Computed values

At the transition-state theory with Eckart tunneling on ωB97M-V//ωB97X-D3(BJ) level, the gas-phase abstraction Ru(PhEt)(chd) + F → Ru(cyclo[C(CHCH3)CHCHCHCHCH])(chd) + HF (PhEt: ethylbenzene, chd: 1,3-cyclohexadiene) (remark: not checked against measurements; in ωB97M-V at 300 °C it's limited by collisions, so only an upper bound; overstated, as the saddle lies below the reactants) shows a log10 of the fraction of collisions leading to reaction at 100 °C (high-pressure limit) of 0.0, a log10 of the fraction of collisions leading to reaction at 200 °C (high-pressure limit) of 0.0, a log10 of the fraction of collisions leading to reaction at 300 °C (high-pressure limit) of 0.0 and a log10 of the fraction of collisions leading to reaction at 400 °C (high-pressure limit) of 0.0. According to LAK on r²SCAN geometries, an O atom (bonded to 1 Ga and 2 Zn; 3.41 Å from the defect) at interstitial H (charge -1; as a hydroxyl; nearest metals Ga at 2.5 Å, Zn at 2.6 Å, Ga at 2.7 Å, Zn at 2.7 Å and Zn at 2.7 Å) in a-Ga-Zn-O (cation ratio Ga:Zn = 1:2) (remark: such values missed their lab check; a learned potential made the glass; metals trap two of the electrons, and in HSE06 such forms are almost never as stable as charge +1) has a ¹⁷O quadrupole coupling constant (C_Q) of 3.81 MHz. According to binary-encounter-Bethe (BEB) theory on G0W0 levels//ωB97X-D3(BJ), gaseous SiMe3(SH) (name: trimethyl(sulfanyl)silane) (remark: this method missed its lab check) has a total electron ionization (EI) cross-section maximum of 17.4 Å². According to r2SCAN meta-GGA, a Zn atom (bonded to 4 O at 1.92 to 2.05 Å) in amorphous mixed oxide of indium, gallium and zinc in the atomic proportions 1:3:6 (quenched structure 8, no defects) (remark: such values missed their lab check; a learned potential made the glass) has a nuclear quadrupole coupling constant C_Q of ⁶⁷Zn of 17.2 MHz and an EFG asymmetry parameter η of 0.75. At the HSE06 on r²SCAN geometries level, Si_i at the 90° C-core Shockley partial in the basal plane of SiC [P6_3mc] (4H polytype, Burgers vector 1/3⟨1-100⟩, line along ⟨11-20⟩, glide plane (0001), core structure: glide set, with the single-period reconstruction, one defect per 12.3 Å of line) (remark: the same calculation in r2SCAN missed its lab check in Si; may include the metastable core's own relaxation) shows a defect–dislocation binding energy at EF = EV + 0.51 eV, positive for attraction of 4.46 eV and a defect–dislocation binding energy at EF = EV + 2.61 eV, positive for attraction of 7.21 eV. According to ωB97M-V//r²SCAN+rVV10, the reaction O-H* + O-Hf(NEtMe)3* → (O)2Hf(NEtMe)2* + HNEtMe (later ligand exchange; following O-H* + Hf(NEtMe)4 → O-Hf(NEtMe)3* + HNEtMe; the grafted Hf is bonded to two O of the surface) on hydroxylated monoclinic HfO2(-111), with 2.3 terminal OH and 2.3 bridging OH per nm² (1.31 nm² cell) (remark: r2SCAN+rVV10 missed its lab check on barriers; a higher saddle may lie on the way; the path ends above the lowest product, and the step's own rise may be far lower) has an overall reaction barrier, maximum energy rise from any state to a subsequent state, including product desorption of 1.75 eV. At the DFT (PBEsol) level, the O interstitial at the (2 -3 5)/(-1 0 -1) asymmetric GB (104°) of NiSi (MnP structure) (ML-potential energy ranking 3 of 156 (1 = lowest energy), solute loading 0.79 atoms per nm²) (remark: not checked against measurements; the solute changed the boundary's structure; may depend on the cell's size) shows an energy of segregation from the most favourable site in bulk NiSi (negative if exothermic) of -1.90 eV. At the r2SCAN meta-GGA level, an O atom (bonded to 3 In and 1 Zn; to 4 In without the defect; 1.46 Å from the defect) at an O vacancy with one H 3.7 Å away (charge +1; as H on metal; the missing O was bonded to 3 In and 1 Zn; the metals nearest to the vacant site are Zn at 1.6 Å, In at 2.1 Å, In at 2.6 Å, Zn at 3.0 Å and In at 3.0 Å) in amorphous In-Ga-Zn oxide (In:Ga:Zn = 5:1:3) (remark: such values missed their lab check; a learned potential made the glass; the sign means little, as η is near 1) shows a ¹⁷O quadrupole coupling constant (C_Q) of 3.02 MHz and an EFG asymmetry parameter η of 0.98. At the rev-vdW-DF2 level, the elementary step Al(CH3)2Cl* → Al(CH3)Cl* + CH3* on RhAl(110) (Al/Rh termination) precovered with 3.0 CH2CHCH2 per nm² (cell cross-section 1.01 nm^2) (remark: the barrier may be too high, as the path starts above the reactants' lowest state) shows an Al-C bond length in the transition state (breaking bond) of 2.64 angstrom, an imaginary frequency of the transition state (magnitude, rigid slab) of 22 cm^-1, a net charge on the adsorbate at the saddle point (Bader partitioning) of 0.22 e and a ZPE difference between transition state and initial state of 0.02 eV. At the RPBE//rev-vdW-DF2 level, CH2CHCH2* dissociation to CH2CHCH* and H* on the Co/Si-terminated CoSi(100) surface with 13.7 preadsorbed Si atoms per nm² (cell cross-section 1.17 nm^2) (remark: the surface itself rearranges; the layer rearranges into a higher form than its reference, and a lower one may exist) shows an activation energy (Ea) relative to the adsorbed reactant state of 2.06 eV, a reverse activation barrier from the separately adsorbed products of 2.08 eV and an ETS(covered) − ETS(clean), both relative to the gas phase of 0.46 eV. According to CCSD(T)//ωB97X-D3(BJ), the gas-phase dissociative electron attachment e⁻ + CrCpF → CrF + Cp⁻ (remark: not checked against measurements) has a 0 K thermochemical limit for the reaction of 1.62 eV. According to ωB97X-D3(BJ), the proton-transfer transition state of the gas-phase ligand exchange WCl5 + CH3C(O)OH → W(CH3C(O)O)Cl4 + HCl (via the spin-doublet route) has a d(H–Cl) of the forming bond of 1.29 angstrom and a H–Cl Mayer bond order (forming bond) of 0.94. According to RPBE//rev-vdW-DF2, HCOOH(a) → CHOH(a) + O(a) on Ru(0001) precovered with 1.3 2,3-dimethylbutadiene/nm² (1.59 nm² cell, dmbd: 2,3-dimethylbutadiene) (remark: not checked against measurements; an adsorbed state may be short-lived) has a reaction energy with each species adsorbed separately of -0.17 eV. According to r²SCAN-D4//ωB97X-D3(BJ), the gas-phase dissociative ionization e⁻ + InMe2(iPr-amd) → InMe(iPr-amd) + CH3⁺ + 2 e⁻ (iPr-amd: N,N'-diisopropylacetamidinato) (remark: not checked against measurements) has a 0 K thermochemical limit for the reaction of 12.66 eV. According to r²SCAN with HSE06 band edges, substitutional Au on the Al site (Au_Al) in ordered Ga0.125Al0.875N [Cm] (ordered alloy, Wyckoff position 2a, coordinated by 4 N at an average distance of 1.90 Å) (remark: a charge may not be stable) has a highest stable defect charge state of 2 e. At the r²SCAN + one-dimensional multiphonon theory with HSE06 coupling level, Ti on Ga's site in β-Ga2O3 [C2/m] (on the Ga site with 6 O neighbours at a mean 2.00 Å, net spin 0 μB at charge +1 and 1 μB at charge 0) (remark: from an extrapolated curve; other routes probably dominate; such values missed their lab check badly, and real capture can be far faster) shows a direct multiphonon electron capture cross-section at 300 K, charge state +1 of 4.2e-18 cm². At the r2SCAN meta-GGA level, HfO2 (polar orthorhombic Pca2₁) doped with Ca on 6.25% of the cation sublattice and charge-balanced by vacancies on 3.12% of O sites ((111) film with εxx = εyy = 0% in the film plane, one Hf30Ca2O62 SQS supercell, homogeneous reversal, former spacer layers carrying the polarization afterwards and former polar layers acting as spacers) (remark: the same calculation in r2SCAN+rVV10 missed its lab check; real films switch at far lower fields) shows an intrinsic coercive field for forward switching, from the steepest slope of the energy path of 11.5 MV/cm and an intrinsic coercive field from max. dE/dP along the path, backward switching of 6.0 MV/cm. According to ωB97M-V/SMD//B3LYP-D4, the second transition state in the aqueous cleavage of the Si-H bond of SiH(NH2)2-H (a cluster model of hydrogen-rich nitride or polysilazane) by OH⁻ (3 further explicit waters, etchant at 1 mol/L, associative path; at this point: Si-H breaks) has a WBI of the Si–H bond to the leaving group of 0.18, an IAO-derived charge of the silicon center of 1.47 e and a leaving-hydrogen IAO charge of -0.57 e. At the transition-state theory with Eckart tunneling on ωB97M-V//ωB97X-D3(BJ) level, the gas-phase protolysis SiBr4 + PH3 → PH2SiBr3 + HBr (remark: this method missed its lab check on rates) shows a log10 of the fraction of collisions leading to reaction at 100 °C (high-pressure limit) of -25.7, a log10 of the fraction of collisions leading to reaction at 200 °C (high-pressure limit) of -21.2, a log10 of the fraction of collisions leading to reaction at 300 °C (high-pressure limit) of -18.2 and a log10 of the fraction of collisions leading to reaction at 400 °C (high-pressure limit) of -16.0. According to ωB97M-V/C-PCM//B3LYP-D4, aqueous Si-Ge scission with OH⁻ as the etching species (SiH2(GeH3)-GeH3 cluster for SiGe) (1 extra explicit H2O, 1 M etchant, associative mechanism) (remark: this method missed its lab check; the change with temperature is unreliable; with so few waters the barrier may be far off; ωB97M-V's barriers for Ge and SiGe are far above those from measured etch rates) has a log10 of the Eyring rate constant per bond (s⁻¹) at 80 °C and 1 M etchant of 7.2. At the r2SCAN meta-GGA level, NiAl [Pm-3m] (in tension along [221], other stresses relaxed) (remark: this method missed its lab check; in r2SCAN an instability sets in before the peak) shows an ideal tensile strength (ITS, first local maximum in true stress) of 25.2 GPa and a σ_ideal/E of 0.094. At the BEEF-vdW on rescaled rev-vdW-DF2 geometries level, outward diffusion of O at the Al-terminated γ-TiAl(110) surface (indices of the four-atom cell, the most weakly bound atom of an adsorbed layer of 4.4 O atoms/nm² (3 per cell), with the others left on the surface, from its most stable site 2.15 to 5 Å deep to that up to 2.15 Å deep) (remark: not checked against measurements; the shallow and deep sites lie at nearly one depth; not the effective barrier, as the route passes a lower minimum that would trap the atom) shows a saddle-point energy relative to the initial site, ZPE not included of 0.86 eV. At the r2SCAN meta-GGA level, a Zn atom (bonded to 4 O; 2.53 Å from the defect) at interstitial H (charge +1; as a hydroxyl; nearest metals In at 2.4 Å, Zn at 2.4 Å, Zn at 2.5 Å, Zn at 2.6 Å and Zn at 2.7 Å) in amorphous mixed oxide of indium, gallium and zinc in the atomic proportions 2:1:3 (remark: such values missed their lab check; a learned potential made the glass) shows a nuclear quadrupole coupling constant C_Q of ⁶⁷Zn of -10.7 MHz and an EFG asymmetry parameter η of 0.18. According to r²SCAN+rVV10 on rescaled r²SCAN geometries, C diffusing interstitially in Ru2Al3 [I4/mmm] (remark: not checked against measurements) has a [001] migration barrier ΔE_mig without zero-point vibrational energy (ZPVE) of 1.98 eV and a ZPE-corrected migration barrier in the [001] direction (ZPE from r2SCAN) of 1.96 eV.